DFT results

Crystal & Symmetry & System & Theory & Remark & Energy relative to the I4/mmm structure [meV/atom] \\
\hline
MgIrLi2 & P4/mmm & - & LDA & doubtful: it includes the strain energy of another functional's geometry & 25.10 \\
Ni2Ag7 & I4/mmm, tetragonal & starting from the Immm structure & EAM (force field) & - & -33.41 \\
PbAgNi2 & I4/mmm, tetragonal & - & MACE-MPA-0 (machine-learned potential) & - & 0.00 \\
Cu5Ag2 & I4/mmm, tetragonal & starting from the Immm structure & vdW-DF-C09 & doubtful: it includes the strain energy of another functional's geometry & 0.56 \\
SnNb & Pm-3m, cubic & - & LDA & doubtful: it includes the strain energy of another functional's geometry & 109.7 \\
AlZn5Ag2 & I4/mmm, tetragonal & input structure in space group I4mm & WC & doubtful: it includes the strain energy of another functional's geometry & 0.030 \\
Al3Rh2 & P-3m1, trigonal & - & HSE12s & doubtful: it includes the strain energy of another functional's geometry & 54.08 \\
CaC2-III & C2/m & - & r²SCAN & doubtful: it includes the strain energy of another functional's geometry & -3.50 \\
AuPd4 & R-3m & - & vdW-DF3-opt2 & doubtful: it includes the strain energy of another functional's geometry & 9.77 \\
La2TbAg & P4/mmm & - & HSE03 & doubtful: it includes the strain energy of another functional's geometry & 10.40 \\
SnSe & F-43m, cubic & - & r²SCAN & - & 279.8 \\
CaO2 & I41/amd & - & SCAN & doubtful: it includes the strain energy of another functional's geometry & 744.1 \\
rock-salt SnTe & - & - & LDA & doubtful: it includes the strain energy of another functional's geometry & -87.28 \\
Cu8Ag & P-31m, trigonal & - & r²SCAN & - & 11.12 \\
Ni3Ti & P2_1/m, monoclinic & - & OFR2 & doubtful: it includes the strain energy of another functional's geometry & 0.85 \\
HgF & F-43m, cubic & - & RPA@r2SCAN & - & 530.0 \\
GaSe & P63/mmc & - & M06-SX & doubtful: it includes the strain energy of another functional's geometry & 179.5 \\
Ti2Ag3 & P4/nmm & - & SCAN+rVV10 & doubtful: it includes the strain energy of another functional's geometry & -58.55 \\
Ni3Nb & P6_3/mmc, hexagonal & - & RPA@r2SCAN & - & -2.93 \\
VMo2 & P-3m1 & - & HSE06 & doubtful: it includes the strain energy of another functional's geometry & 23.82 \\
Ta3Mo4 & I4mm & - & r2SCAN-L & doubtful: it includes the strain energy of another functional's geometry & 47.59 \\
RuFe2Cr & I-4m2, tetragonal & - & r²SCAN & doubtful: it includes the strain energy of another functional's geometry & -11.22 \\
Cu3AgPd2 & Fddd, orthorhombic & - & AM05 & doubtful: it includes the strain energy of another functional's geometry & 27.63 \\
V2Al & I4/mcm & - & RPA@r2SCAN & doubtful: it includes the strain energy of another functional's geometry & 224.4 \\